Simulation summary

gaseous AlFI2, name: fluorodiiodoaluminium by r2SCAN-D4//ωB97X-D3(BJ) (remark: this method's mean absolute error is over its lab check's limit) → vertical ionization energy 9.55 eV
gaseous OF2, name: oxygen difluoride by ωB97M-V//ωB97X-D3(BJ) (remark: not checked against measurements) → vertical ionization energy 13.23 eV, adiabatic electron affinity (the anion is much stretched) 2.47 eV, anion vertical detachment energy (the anion is much stretched) 4.04 eV
gaseous BF(OH2), name: aquafluoroboron by ωB97M-V//ωB97X-D3(BJ) (remark: not checked against measurements; the neutral has a lower form) → vertical ionization energy 10.51 eV, adiabatic ionization energy 8.08 eV, adiabatic electron affinity (the anion is in loosely held pieces) 2.28 eV
gaseous Nb(NtBu)H, name: (tert-butylimido)hydridoniobium by B2GP-PLYP-D3(BJ)//ωB97X-D3(BJ) (remark: not checked against measurements) → vertical ionization energy 6.60 eV, adiabatic ionization energy 6.46 eV, vertical electron affinity 0.54 eV
gaseous BCl2(dmae), name: dichloro(2-dimethylaminoethoxy)borane by PBE0-D3(BJ)//ωB97X-D3(BJ) (remark: not checked against measurements) → vertical ionization energy 9.44 eV, adiabatic ionization energy 8.99 eV
gaseous Hf(MeCp)2, name: bis(methylcyclopentadienyl)hafnium by r2SCAN-D4//ωB97X-D3(BJ) (remark: not checked against measurements; a ground state's spin is unsure) → vertical ionization energy 5.41 eV, adiabatic ionization energy 5.21 eV, vertical electron affinity 0.30 eV
gaseous RuCl, name: ruthenium monochloride by PBE0-D3(BJ)//ωB97X-D3(BJ) (remark: not checked against measurements; includes a large, rough spin-orbit shift) → vertical ionization energy 8.27 eV, adiabatic ionization energy 8.15 eV, adiabatic electron affinity 1.33 eV
gaseous TaH2Cl, name: chlorodihydridotantalum by ωB97M-V//ωB97X-D3(BJ) (remark: not checked against measurements) → vertical ionization energy 8.07 eV, adiabatic ionization energy 7.76 eV, vertical electron affinity 0.86 eV
gaseous Ga(OEt)2, name: diethoxogallium by r2SCAN-D4//ωB97X-D3(BJ) (remark: not checked against measurements) → vertical ionization energy 7.98 eV, adiabatic ionization energy 7.01 eV, vertical electron affinity 1.46 eV, adiabatic electron affinity 2.14 eV, anion vertical detachment energy 2.58 eV
gaseous InMe3(NCMe), name: (acetonitrile)trimethylindium by ωB97M-V//ωB97X-D3(BJ) (remark: not checked against measurements) → vertical ionization energy 8.24 eV, adiabatic ionization energy 7.22 eV, adiabatic electron affinity 0.12 eV, anion vertical detachment energy 1.71 eV
gaseous SiEtCl, name: chloro(ethyl)silicon by ωB97M-V//ωB97X-D3(BJ) (remark: not checked against measurements) → vertical ionization energy 8.76 eV, adiabatic ionization energy 8.37 eV, vertical electron affinity 0.56 eV, anion vertical detachment energy 0.95 eV
gaseous CF3OCF=CF2, name: perfluoro(methyl vinyl ether) by r2SCAN-D4//ωB97X-D3(BJ) (remark: this method's mean absolute error is over its lab check's limit) → vertical ionization energy 10.15 eV, adiabatic electron affinity 0.44 eV